DFT results

With r²SCAN, we obtain for In2AlN3 (310) [Cmc2_1] a surface energy γ of 1.72 J m-2.
With r²SCAN, we obtain for the (121) surface of Be2GeSiP4 [I-4] a surface energy γ of 1.24 J m-2.
With GGA-PBEsol, we obtain for MnIr4 (231) [I4/m] a surface energy γ of 2.99 J m-2.
With r²SCAN, we obtain for Co21In2B6 (110) [Fm-3m] a surface energy γ of 2.32 J m-2.
Calculations on the (10-1) surface of Cd5OS4 [P21] with r2SCAN+rVV10 yield a surface energy γ of 0.60 J m-2.
With r²SCAN, we obtain for the (10-11) surface of LiMnO4·3H2O [P63mc] (no spin) (remark: may be polar) a surface energy γ of 0.29 J m-2.
With r²SCAN, we obtain for the (2-1-11) surface of Rh7Pt2 [P-31m] a surface energy γ of 2.12 J m-2.
With r²SCAN, we obtain for the (2-1-13) surface of akimotoite (MgSiO3) [R-3] a surface energy γ of 1.26 J m-2.
Calculations on Bi3ScO6 (10-11) [R-3] with r²SCAN yield a surface energy γ of 0.48 J m-2.
Calculations on tetragonal SrSnO3 (001) with r²SCAN yield a surface energy γ of 1.30 J m-2.
Calculations on the (210) surface of ZrCoSi [Pnma] with r²SCAN yield a surface energy γ of 2.17 J m-2.
Calculations on Mn2CoSn (112) [Imm2] with r²SCAN yield a surface energy γ of 1.03 J m-2.
Calculations on CoAl2 (100) [Fd-3m] (ISPIN = 1) with r²SCAN yield a surface energy γ of 1.90 J m-2.
Calculations on CaNiC2 (100) [Amm2] (ISPIN = 1) with r²SCAN yield a surface energy γ of 1.38 J m-2.
With r²SCAN, we obtain for Sc4In2O9 (01-11) [P-3c1] a surface energy γ of 1.62 J m-2.
With r²SCAN, we obtain for the (001) surface of La2RuN3 [Immm] a surface energy γ of 1.07 J m-2.